Task: estimate the r²SCAN result for Mg2NF (space group I41/amd).
Answer: linear pressure coefficient of Eg 40.2 meV/GPa, calculated band gap volume deformation potential -4.28 eV, calculated slope of the minimum direct gap vs. ln(V/V0) -4.18 eV and bulk modulus B 106 GPa